DFT results

Off-center F on Ni's site in NiAl (space group Pm-3m) was studied in LAK + defect scattering theory (remark: not checked against measurements), where its specific residual resistivity (dilute limit) equals 11.1 μΩ cm per at.%.
Within r2SCAN + defect scattering theory, Zn at an interstitial site (Zn_i) in cubic CoSi2 (cobalt disilicide) (space group Fm-3m, #225) (remark: not checked against measurements; may not be converged with the cell's size) is found to have a specific residual resistivity (dilute limit) of 5.30 μΩ cm per at.%.
Within LAK + defect scattering theory, P on Si's site in TiSi2 (space group Cmcm) (the 4c Si site whose nearest neighbor is Si at 2.38 Å) (remark: not checked against measurements) is found to have a Δρ_0,avg/c in the dilute limit of 3.49 μΩ cm per at.%.
Within PBEsol + defect scattering theory, a substitutional Cd dopant (CdAl) in cubic Al (aluminum) (space group Fm-3m, #225) is found to have a specific residual resistivity (dilute limit) of 0.545 μΩ cm per at.%.